Compound; Space group; System; Theory; Result
C6N4; P21/c; biaxially strained by +1.6% in the (010) plane, cell otherwise fixed; rev-vdW-DF2; "strain energy per atom -0.121 meV/atom; ⟨σ∥⟩ (tension positive) 0.338 GPa"
LiMoPO; Pmma; with the lattice vectors of LiMnPO; PBEsol; calculated bandgap energy 0.00 eV